First-principles data

compound & system & method & remark & result \\
\hline
surface reaction cyclo[CH$_2$CH$_2$CH$_2$CH$_2$CH$_2$CH$_2$](ads) → cyclo[CH$_2$CH$_2$CH$_2$CH$_2$CH$_2$CH](ads) + H(ads) on Ru(0001) & - & harmonic transition-state theory on RPBE//rev-vdW-DF2 & - & log10 of the backward rate constant in s⁻¹ (300 °C, per site at unit coverages) 7.4; log10 of the reaction probability per collision from the gas (300 °C) -13.8 \\
dissociation of SiH$_2$I$_2$* into SiHI$_2$* and H* on the Si-terminated (112) surface of tetragonal MoSi$_2$ precovered with 16.9 Si/nm² & surface cell area 1.24 nm² & harmonic transition-state theory on RPBE//rev-vdW-DF2 & the surface itself rearranges; the layer rearranges into a lower form than its reference; the layer has a lower arrangement that the search missed; counts from the reactant's rearranged layer; a lower path, on which other bonds change too, may exist & log10 of the backward rate constant in s⁻¹ (300 °C, per site at unit coverages) -0.6 \\
MoF$_6$* + H* → MoF$_5$* + HF* on Mo(321) & - & harmonic transition-state theory on r2SCAN+rVV10//rev-vdW-DF2 & the same calculation in rev-vdW-DF2 missed its lab check on barriers; only an estimate, as no saddle converged; a reactant or product has no intact minimum & log10 of the backward rate constant in s⁻¹ (300 °C, per site at unit coverages) 2.5 \\
splitting of cyclo[CH(SiCl$_3$)CHCHCHCH]* into cyclopentadienyl* and SiCl$_3$* on C54-type TiSi$_2$(111) with Si termination & - & harmonic transition-state theory on optB88-vdW//rev-vdW-DF2 & the same calculation in rev-vdW-DF2 missed its lab check on barriers; the surface itself rearranges; a lower path, on which other bonds change too, may exist & log10 of the backward rate constant in s⁻¹ (300 °C, per site at unit coverages) -4.1 \\
elementary step MoO(NH)Cl$_2$* → MoO(HCl)NCl* on β-Mo$_2$N(001) with Mo/N termination & - & harmonic transition-state theory on RPBE//rev-vdW-DF2 & a bond is so stretched that an adsorbate may be little more than its pieces & log10 of the backward rate constant in s⁻¹ (300 °C) 13.1 \\
CH$_3$N(C)CH$_2$CHNC(a) → CH$_3$N(C)CH$_2$CH(a) + CN(a), CoAl(110), Al/Co termination & - & harmonic transition-state theory on rev-vdW-DF2 & this method missed its lab check on barriers; the program warned about an electronic state & log10 of the backward rate constant in s⁻¹ (300 °C, per site at unit coverages) 2.1 \\
Al(C$_2$H$_5$)$_3$* + TiF$_4$* -> Al(C$_2$H$_5$)$_3$F* + TiF$_3$* on Al-terminated Al$_3$Ti (110) & - & harmonic transition-state theory on RPBE//rev-vdW-DF2 & only an estimate, as no saddle converged; a reactant or product has no intact minimum & log10 of the backward rate constant in s⁻¹ (300 °C, per site at unit coverages) 6.9 \\
elementary step Al(CH$_3$)$_3$F* + * → Al(CH$_3$)$_2$F* + CH$_3$* on Rh(111) & - & harmonic transition-state theory on RPBE//rev-vdW-DF2 & the path may not begin at the reactant's pose; DFT didn't follow the whole path & log10 of the backward rate constant in s⁻¹ (300 °C, per site at unit coverages) 1.7 \\
Ir(CH$_2$CHCH$_2$)$_2$* + H* → Ir(CH$_2$CHCH$_2$)* + CH$_3$CHCH$_2$* on IrAl(110) (Al/Ir termination) & - & harmonic transition-state theory on RPBE//rev-vdW-DF2 & the path may not begin at the reactant's pose & log10 of the backward rate constant in s⁻¹ (300 °C, per site at unit coverages) 2.9 \\
reaction TiCpCl2* + AlH3Cl* → TiHCpCl2* + AlH2Cl* on Al-terminated γ-TiAl(110) & - & harmonic transition-state theory on r2SCAN+rVV10//rev-vdW-DF2 & the same calculation in rev-vdW-DF2 missed its lab check on barriers; a bond is so stretched that an adsorbate may be little more than its pieces; the energy of spin polarization is rev-vdW-DF2's; the barrier may be far too high, as the path may not begin at the reactant's lowest pose; the slab's lower magnetic state isn't used; further bonds break past the saddle & log10 of the backward rate constant in s⁻¹ (300 °C, per site at unit coverages) 9.0 \\
the reaction Pt(CH3)2(CO)* → Pt(CH3)2* + CO* on Si-terminated PtSi(011) (axes b < a < c) & - & harmonic transition-state theory on optB88-vdW//rev-vdW-DF2 & the same calculation in rev-vdW-DF2 missed its lab check on barriers; a pose with a barely broken bond is lower & log10 of the backward rate constant in s⁻¹ (300 °C, per site at unit coverages) 9.3 \\
CN(ads) → C(ads) + N(ads) on NiSi(111) with Ni/Si termination & - & harmonic transition-state theory on optB88-vdW//rev-vdW-DF2 & the same calculation in rev-vdW-DF2 missed its lab check on barriers; the surface itself rearranges & log10 of the backward rate constant in s⁻¹ (300 °C, per site at unit coverages) 0.4 \\
O atom transfer from adsorbed WOF$_2$ to the Si-terminated (112) surface of tetragonal WSi$_2$, leaving WF$_2$* & - & harmonic transition-state theory on r2SCAN+rVV10//rev-vdW-DF2 & the same calculation in rev-vdW-DF2 missed its lab check on barriers; the surface itself rearranges & log10 of the backward rate constant in s⁻¹ (300 °C, per site at unit coverages) 1.0 \\
F atom transfer from adsorbed SiCl$_2$F to the Si-terminated TaSi$_2$(10-12) surface, leaving SiCl$_2$* & - & harmonic transition-state theory on optB88-vdW//rev-vdW-DF2 & the same calculation in rev-vdW-DF2 missed its lab check on barriers; the saddle has no imaginary mode on a rigid slab; a lower minimum than the products' lies just after the saddle & log10 of the backward rate constant in s⁻¹ (300 °C, per site at unit coverages) 12.0 \\
elementary step H$_2$* → 2H* on Ir(111) with an I precoverage of 6.8 × 10¹⁴ atoms/cm² & surface cell area 1.03 nm² & harmonic transition-state theory on r2SCAN+rVV10//rev-vdW-DF2 & the same calculation in rev-vdW-DF2 missed its lab check on clean surfaces' barriers; getting through the layer probably has a higher barrier; no saddle was found on the path & log10 of the backward rate constant in s⁻¹ (300 °C, per site at unit coverages) 11.8; log10 of the reaction probability per collision from the gas (300 °C, if the layer doesn't block it) -1.9 \\
splitting of molecularly adsorbed H$_2$ into 2 H adatoms on Al/Rh-terminated RhAl(110) & - & harmonic transition-state theory on optB88-vdW//rev-vdW-DF2 & the same calculation in rev-vdW-DF2 missed its lab check on barriers; it probably has a faster way to split & log10 of the backward rate constant in s⁻¹ (300 °C, per site at unit coverages) 9.1; log10 of the reaction probability per collision from the gas (300 °C) 0.0 \\
reaction Al(CH3CH(CH2)CH3)(acac)* → Al(acac)* + CH3CH(CH2)CH3* on Al-terminated θ-CuAl2(001) & acac: acetylacetonate & harmonic transition-state theory on rev-vdW-DF2 & this method missed its lab check on barriers; the surface itself rearranges & log10 of the backward rate constant in s⁻¹ (300 °C, per site at unit coverages) 8.2 \\
WO$_2$Cl$_2$* → WOCl$_2$* + O* on W(110) & - & harmonic transition-state theory on r2SCAN+rVV10//rev-vdW-DF2 & the same calculation in rev-vdW-DF2 missed its lab check on barriers; the saddle has no imaginary mode on a rigid slab; it probably has a faster way to split; further bonds break past the saddle & log10 of the backward rate constant in s⁻¹ (300 °C, per site at unit coverages) 3.8; log10 of the reaction probability per collision from the gas (300 °C) 0.0 \\
reaction SiClI3* → SiClI2* + I* on Si-terminated ZrSi2(021) (axes c < a < b) & - & harmonic transition-state theory on RPBE//rev-vdW-DF2 & the path may rise further; only an estimate, as no saddle converged & log10 of the backward rate constant in s⁻¹ (300 °C, per site at unit coverages) -1.6; log10 of the reaction probability per collision from the gas (300 °C) -9.6 \\
the reaction SiI3CH2CHCH2* → SiI2CH2CHCH2* + I* on Co/Si-terminated CoSi(100) & - & harmonic transition-state theory on RPBE//rev-vdW-DF2 & a pose with a barely broken bond is lower & log10 of the backward rate constant in s⁻¹ (300 °C, per site at unit coverages) -2.7 \\